First-principles data

## CSL Σ=3 asymmetric tilt boundary in fcc Cu, with (55-1) of one grain facing (117) of the other and a common [1-10] tilt axis
r2SCAN results
closest Cu-Cu approach: 2.42 angstrom